* rhombohedral Mg2AuCu3 [R-3m, No. 166]: SevenNet-l3i5 (machine-learned potential) volume 15.6 Å³/atom
* tetragonal NaBaZrBiO6 [P4/nmm, No. 129], ε_[110] = -0.5%, uniaxial: PBE energy relative to the unstrained cell 0.337 meV/atom, uniaxial stress, positive in tension -1.247 GPa